Computed values

At the DFT-PBEsol level, BiInCuCo₃ (space group P3m1) shows a volume of 14 Å³/atom.